gas-phase reaction AlCpCl2 → AlCl2 + Cp by RPBE//PBE0-D3(BJ) (remark: not checked against measurements) => reaction enthalpy ΔrH at T = 298 K 269.2 kJ/mol